Calculations on C2H5(ads) → CH3CH(ads) + H(ads) on the Ru(10-15) surface with RPBE//rev-vdW-DF2 (remark: not checked against measurements) yield a surface reaction energy ΔE, each adsorbate in its own cell of -0.23 eV. With HSE06, we obtain for the point defect H_i in t-zirconium oxide (remark: the host's gap may be too narrow) a (+/-) level relative to the valence band maximum of 4.11 eV and a (+/-) level's depth below the conduction band minimum of 1.62 eV. Calculations on Ge (Fd-3m) with Te on 1.56% of the Ge sites (6.8×10²⁰ cm⁻³) (periodic array of neutral dopants, at the undoped r2SCAN lattice, no spin-orbit coupling, conduction band edge taken at L) with LAK on r2SCAN geometries (remark: not checked against measurements) yield a lowest majority-spin CBM sublevel shift (doped minus undoped) of -0.456 eV, a spectral weight (lowest level of the split CB edge, majority spin) of 16 %, a 2nd-lowest majority-spin CBM sublevel shift (doped minus undoped) of -0.056 eV and a spectral weight of the second-lowest level into which the conduction band edge splits (majority spin) of 76 %. With RPBE, we obtain for N at the Σ9 symmetric tilt boundary with GB plane (221) and tilt axis [1-10] in bcc Mo (areal solute density 1/0.89 nm⁻²) (remark: only its sign in r2SCAN was checked against measurements) a solute-induced change in the work of separation per solute atom in the Rice-Wang model, lowest-energy site on either fracture surface (negative = embrittling) of -0.18 eV. With RPBE//r2SCAN+rVV10, we obtain for the reaction La(CH3COO)2* + F* → La vacancy + LaF(CH3COO)2(g) at a top La atom (originally bonded to 9 F) on LaF3 (0001) surface (simulation cell with a 1.33 nm² cross-section parallel to the surface) (remark: not checked against measurements) a desorption energy of the etching product of 2.13 eV. Calculations on the reaction O-H* + TiI4 → O-TiI3* + HI on methylated amorphous SiO2 (a model of SiOCH), with 2.8 Si-CH3 and 1.4 OH per nm² (1.45 nm² cell, gas at 10 Pa) with transition-state theory on HSE06-D3(BJ)//r2SCAN+rVV10 (remark: r2SCAN+rVV10 missed its lab check on sticking probabilities; one patch of a glass that a learned potential made; the slab may have a lower form) yield an Arrhenius activation energy of the reaction from the adsorbed state at 250 °C of 0.37 eV, a log10 of the rate constant from the adsorbed state in s⁻¹ at 250 °C of 8.7, a log10(k_rev/s⁻¹) at 250 °C of 6.0 and a log10 of the reactive sticking coefficient at 250 °C of -0.9. With ωB97X-D3(BJ), we obtain for the vapor-phase oxidative addition (OA) step Ru(CO)3 + SiH2Cl2 → Ru(SiH2Cl)Cl(CO)3 a Hirshfeld partial charge on Ru in the reaction product of 0.23 e. Calculations on lithium metatantalate in R3c (LiNbO3 structure, under uniaxial compressive stress along [0001]) with r²SCAN (remark: past the first instability in r2SCAN) yield a lateral strain in the [2-1-10] direction at 14% axial compression of 4.6 %, a lateral strain in the [2-1-10] direction at 16% axial compression of 5.2 %, a lateral strain in the [2-1-10] direction at 18% axial compression of 5.8 %, a lateral strain in the [2-1-10] direction at 20% axial compression of 6.2 %, a lateral strain in the [2-1-10] direction at 22% axial compression of 6.3 % and a lateral strain in the [2-1-10] direction at 24% axial compression of 6.1 %. Calculations on Ti(N(CH3)2)2Cl2 adsorbed on Si-terminated C54-TiSi2(111) precovered with 17.6 Si per nm² (1.36 nm² of surface per periodic cell) with rev-vdW-DF2 (remark: this method missed its lab check on clean surfaces; the surface itself rearranges; the layer rearranges into a lower form than its reference; the layer has a lower arrangement that the search missed; the search may have missed a lower arrangement of the layer; it binds differently on the clean surface) yield a change in adsorption energy relative to the clean surface (positive = weaker binding) of 0.94 eV. With r2SCAN molecular dynamics, we obtain for the recoil ejection of H from the surface of Si(111), with one CH3 on each top Si atom (5.272 eV H recoil perpendicular to and away from the surface, outermost site, 1 H–C surface bond, cell area 1.15 nm², 0 K, one run) an elevation of H relative to its starting height at an elapsed time of 1.75 fs of 0.54 Å, an elevation of H relative to its starting height at an elapsed time of 3.84 fs of 1.05 Å, an elevation of H relative to its starting height at an elapsed time of 6.77 fs of 1.53 Å, an elevation of H relative to its starting height at an elapsed time of 13.08 fs of 2.03 Å and an elevation of H relative to its starting height at an elapsed time of 27.53 fs of 2.53 Å. Calculations on an O atom (bonded to 4 Ga at 1.95 to 2.12 Å) in a-InGaZnO (In:Ga:Zn = 1:4:1) (sample 2, generated by quenching, no defect introduced) with r²SCAN (remark: such values missed their lab check; a learned potential made the glass) yield a ¹⁷O NMR quadrupolar coupling parameter C_Q of 3.14 MHz and a η (EFG) of 0.24. With vdW-DF2, we obtain for GaEt3 adsorbed on bare CoSi2(111), ending in a Si-Co-Si trilayer (coverage 0.91 per nm², reacted: split into GaC4H10 (on Co and Si) and C2H5 (on Si), 1 Ga-C bond opened) (remark: not checked against measurements; other products may be lower) an energy change on reactive adsorption of the gas-phase molecule (negative if exothermic) of -1.70 eV. With PBEsol, we obtain for cleavage through a sheet of Si on Co sites in the (0001) plane of Co in P63/mmc (4.78 Si per nm² or 1 per 4 primitive cells of the plane, neutral cell, cut between atomic planes 1.98 Å apart) (remark: not checked against measurements) a Griffith work of fracture after relaxation (both fracture surfaces together) of 4.69 J/m². Calculations on one Co atom on free-standing monolayer h-BN with a four-atom hole (one N and its three neighbours) with r2SCAN+rVV10 (remark: not checked against measurements; the atom falls into the opening, which then holds it; leaving the opening costs more) yield an energy barrier for passing through the monolayer from the landing site of 0.00 eV. With PBEsol on HSE06 geometries, we obtain for the model's 30 O atoms bonded to two Si in the amorphous SiO2 in a stack of SiO2 on diamond(111) (remark: atoms' shifts narrowly missed their lab check; one small model of the interface) an avg. initial-state O 1s CLS vs. mean BE in the a-SiO2 interior of 0.06 eV, a minimum initial-state O 1s core-level shift relative to the mean line inside the amorphous SiO2 of -0.36 eV and a maximum initial-state O 1s core-level shift relative to the mean line inside the amorphous SiO2 of 0.32 eV. With DD-RSH-CAM, we obtain for the point defect Si_F in trigonal yttrium oxide fluoride (remark: the host's gap may be too wide) a (0/-) level relative to the valence band maximum of 6.30 eV and a (0/-) level's depth below the conduction band minimum of 2.23 eV. Calculations on Pd on Pt's site in free-standing monolayer 1T-PtSe2 with dielectric-dependent range-separated hybrid r2SCAN yield a preferred charge state when the Fermi level lies at the middle of the band gap of 0.00 e, a most positive thermodynamically stable charge of 0.00 e and a most negative stable charge state of -1 e. With HSE06 on r2SCAN geometries, we obtain for a Ga atom (bonded to 4 O at 1.82 to 1.87 Å) in amorphous In-Ga-O with In:Ga = 1:2 (sample 1, generated by quenching, no defect introduced) (remark: such values missed their lab check; a learned potential made the glass) a ⁷¹Ga QCC (C_Q) of 18.0 MHz. Calculations on the reaction HF* → F* + H* on Al-terminated θ-CuAl2(001) precovered with 10.9 F per nm² (1.46 nm² cell) with harmonic transition-state theory on r2SCAN+rVV10//rev-vdW-DF2 (remark: the same calculation in rev-vdW-DF2 missed its lab check on clean surfaces' barriers; the layer has a lower arrangement that the search missed; the barrier may be too high, as the path starts above the reactants' lowest state; the surface itself rearranges; counts from the reactant's rearranged layer; the top may be too high, as its layer is in a higher form than the reactant's; the search may have missed a lower arrangement of the layer; may include a further rebuilding of the surface; any barrier to entering the layer is left out; the saddle is mainly another motion than the bond's breaking) yield a log₁₀ of the reaction probability per gas-surface collision at 300 °C, without blocking by the layer of -3.0. Calculations on the product complex of the gas-phase ligand exchange MoO2I2 + Zn(C2H5)2 → MoO2(C2H5)I + Zn(C2H5)I (singlet) with PBE0-D3(BJ)//ωB97X-D3(BJ) (remark: not checked against measurements) yield a H(298 K) − ΣH(free reactants, 298 K) of -100.3 kJ mol⁻¹. With ωB97M-V//ωB97X-D3(BJ), we obtain for the gas-phase dissociation IrI(CO)⁻ → Ir(CO) + I⁻ (remark: not checked against measurements) a dissociation energy (T = 0 K) of 2.63 eV. Calculations on F occupying the oxygen site in amorphous 1:2:1 In-Ga-Zn oxide (where the host O had bonds of 1.86 Å to Ga and 2.06 and 2.16 Å to In, Fermi level at the bottom of the conduction band, with respect to 1/2 F2 and 1/2 O2) with r²SCAN (remark: a learned potential made the glass; not checked against measurements; one site in one model; may include the glass's own relaxation) yield a defect formation energy, q = +1 of -0.78 eV. With optB86b-vdW on r2SCAN geometries, we obtain for the point defect W_Zr in zirconium boride in P6/mmm (rich limits from the elemental reference phases or the onset of spontaneous vacancy formation, neglecting secondary compound phases) (remark: not checked against measurements; may not be converged with the cell's size) a solution energy of W under Zr-rich conditions, relative to bulk W of 2.73 eV and a solution energy of W under B-rich conditions, relative to bulk W of -0.43 eV. Calculations on BaCu2Ga in R-3m with PBEsol + Boltzmann transport with electron-phonon scattering (remark: the same calculation in r2SCAN missed its lab check) yield an a-axis phonon-limited resistivity at 295 K of 16.6 μΩ cm, an electron-phonon resistivity at 295 K along [001] of 101 μΩ cm, an electron-phonon resistivity ρe-ph at 295 K (inverse of the orientationally averaged conductivity) of 23.0 μΩ cm and a phonon-limited electron mean free path at 295 K, calculated as ρλ divided by the phonon-limited resistivity of 5.46 nm. Calculations on rhodium monosilicide in Pnma (stoichiometric composition) with r2SCAN + transition-state theory with r2SCAN vibrations (remark: this method missed its lab check on diffusion in compounds; a lower path may exist) yield an Arrhenius activation energy of the a-axis mass-transport diffusion coefficient of complete formula units (not a tracer coefficient) at 300 °C of 4.83 eV, a log10[Df.u. (cm² s⁻¹)] for net mass transport, not tracer diffusion, at 100 °C, ∥ a of -64.6, a log10[Df.u. (cm² s⁻¹)] for net mass transport, not tracer diffusion, at 300 °C, ∥ a of -41.9, a log10[Df.u. (cm² s⁻¹)] for net mass transport, not tracer diffusion, at 400 °C, ∥ a of -35.6, an a-axis Arrhenius prefactor of the formula-unit diffusivity for net mass transport, non-tracer of 4 cm²/s and an a-axis formula-unit diffusion activation volume for net mass transport, not tracer diffusion of 0.98 atomic volumes. With B2GP-PLYP-D3(BJ)//ωB97X-D3(BJ), we obtain for the gas-phase electron-impact dissociative ionization e + ZrCl(OH) → Zr(OH)⁺ + Cl + 2e (remark: not checked against measurements; a ground state's spin is unsure) a thermodynamic threshold (T = 0 K) of 11.37 eV. Calculations on the nucleophilic cleavage by F⁻ of the Si–N bond in the SiF3-NHSiH3 cluster model of Si3N4 in aqueous media (1 further explicit water, etchant at 1 mol/L, associative path) with LC-ωPBE-D3(BJ)/SMD//B3LYP-D4 (remark: this method missed its lab check; with so few waters the separated reactants lie too high, so the etchant seems too reactive) yield a ΔGRC relative to isolated reactants (T = 25 °C) of 4.8 kJ mol⁻¹, an activation free energy from the separated reactants to the first transition state (Si–F bond formation) at 25 °C of 12.2 kJ mol⁻¹, a relative free energy ΔG of the adduct IM1 at 25 °C (separated reactants taken as zero) of -69.3 kJ mol⁻¹, a free energy of the Si–O bond-forming/H-transfer transition state TS2 at 25 °C relative to the reactants at infinite separation of -2.1 kJ mol⁻¹, a Gibbs free energy of the second intermediate (adduct) relative to the separated reactants at 25 °C of -81.8 kJ mol⁻¹ and a G(TS3, Si-N breaking) − ΣG(isolated reactants) at 25 °C of -61.6 kJ mol⁻¹. Calculations on the point defect Zr_Si in β-trisilicon tetranitride with r2SCAN with HSE06 band edges (remark: such peaks were too low in GaN) yield an emission peak energy for radiative hole capture in charge state -1 of 3.54 eV. With HSE06 on r2SCAN geometries, we obtain for a Ga atom (bonded to 4 O; 3.48 Å from the defect) at an O vacancy (charge 0; the missing O was bonded to 3 In; nearest metals In at 1.7 Å, In at 1.9 Å, In at 2.6 Å, Ga at 3.4 Å and Ga at 3.5 Å) in amorphous In-Ga-O with In:Ga = 1:1 (remark: such values missed their lab check; a learned potential made the glass) a ⁷¹Ga QCC (C_Q) of 25.6 MHz. With scalar-relativistic ωB97M-V, we obtain for an isolated pair of neutral Rh and Os atoms (lowest electronic state found, relative to the separate atoms) (remark: not checked against measurements; lacks spin-orbit coupling, which matters here) an interatomic potential at 1.8 Å of 1.127 eV, an interatomic potential at 2 Å of -1.599 eV and an interatomic potential at 2.2 Å of -2.416 eV. Calculations on the isolated neutral Kr–I diatomic system (head-on approach along the lowest potential curve found, at the stated c.m. energy) with scalar-relativistic ωB97M-V (remark: not checked against measurements) yield a minimum approach distance at an energy of 1 eV of 2.596 Å, a minimum approach distance at an energy of 3 eV of 2.293 Å, a minimum approach distance at an energy of 10 eV of 1.933 Å, a minimum approach distance at an energy of 30 eV of 1.592 Å, a minimum approach distance at an energy of 100 eV of 1.246 Å and a minimum approach distance at an energy of 300 eV of 0.952 Å. Calculations on an O atom (bonded to 2 In and 2 Ga; 3.31 Å from the defect) at an O vacancy (charge 0; the missing O was bonded to 2 In, 1 Ga and 1 Zn; nearest metals In at 2.1 Å, Zn at 2.2 Å, In at 2.3 Å, Ga at 2.4 Å and Zn at 3.3 Å) in amorphous InGaZnO4 with LAK on r2SCAN geometries (remark: such values missed their lab check; a learned potential made the glass) yield a ¹⁷O NMR quadrupolar coupling parameter C_Q of -2.75 MHz.